Calculated properties

At the harmonic transition-state theory on optB88-vdW//rev-vdW-DF2 level, the reaction Ta(CH3O)2* → Ta(CH3O)* + CH3O* on Al-terminated Al3Ta(110) (remark: the same calculation in rev-vdW-DF2 missed its lab check on barriers; the saddle has no imaginary mode on a rigid slab; an earlier saddle may be higher) shows a log10 of the forward rate constant in s⁻¹ (200 °C) of 5.9, a log10 of the forward rate constant in s⁻¹ (300 °C) of 7.1, a log10 of the forward rate constant in s⁻¹ (400 °C) of 7.9 and a log10 of the backward rate constant in s⁻¹ (300 °C, per site at unit coverages) of 8.6. At the harmonic transition-state theory on r2SCAN+rVV10//rev-vdW-DF2 level, the reaction Mo(CH₂CHCH₂)₄* + O* → Mo(CH₂CHCH₂)₃* + CH₂CH(CH₂)O* on the Mo(110) surface (remark: the same calculation in rev-vdW-DF2 missed its lab check on barriers; only an estimate, as no saddle converged) shows a log10 of the forward rate constant in s⁻¹ (200 °C, per site at unit coverages) of -12.2, a log10 of the forward rate constant in s⁻¹ (300 °C, per site at unit coverages) of -8.0, a log10 of the forward rate constant in s⁻¹ (400 °C, per site at unit coverages) of -5.1 and a log10 of the backward rate constant in s⁻¹ (300 °C, per site at unit coverages) of -30.7.